Computed values

compound & symmetry & theory & electron band mass [m₀] \\
\hline
AcSbO2Se & Cmcm & DFT-r2SCAN & 0.53 \\
erlichmanite (OsS2) & - & DFT-r2SCAN & 0.27 \\
Ag3CuCl8 & C2/m & r2SCAN+rVV10 & 3.70 \\
C5H7CdCl2N3O3 & P-1 & r2SCAN+rVV10 & 8.90 \\
BaSe2 & Cm & r2SCAN+rVV10 & 0.55 \\
Cs2VI2Cl4 & Immm & r2SCAN+U+rVV10 & 2.80 \\
CdZnS2 & R3m & DFT-r2SCAN & 0.18 \\
CsKSrI4 & I4mm & r2SCAN+rVV10 & 0.41 \\
C21H13ClO & P-1 & r2SCAN+rVV10 & 2.90 \\
ZnC4N4H2S6 & Pbcn & r2SCAN+rVV10 & 2.30 \\
K4NaCuO2Se & P4/mmm & r2SCAN+rVV10 & 0.63 \\
CaSn(PO4)2 & P-3 & DFT-r2SCAN & 0.63 \\
BiZrSbO6 & P-31c & DFT-r2SCAN & 0.52 \\
Fr3IrH6 & Fm-3m & DFT-r2SCAN & 0.60 \\
AgCrSe2 & R-3m & DFT-r2SCAN & 0.61 \\
Mn2I3Cl & C2/m & r2SCAN+U+rVV10 & 1.60 \\
Li5CuO2S & P4/mmm & DFT-r2SCAN & 0.93 \\
Na2LiBr3 & Immm & r2SCAN+rVV10 & 0.34 \\
KPd2Se3 & R-3m & r2SCAN+rVV10 & 0.32 \\
Li2InSbS4 & P2/m & DFT-r2SCAN & 0.51 \\
Ta4OTe9I4 & C2/c & r2SCAN+rVV10 & 2.80 \\
K3TlCe2S6 & C2/m & r2SCAN+rVV10 & 41.00 \\
CuHg2BS4 & I-4 & DFT-r2SCAN & 0.13 \\
Li2WO4 & R-3 & DFT-r2SCAN & 28.00 \\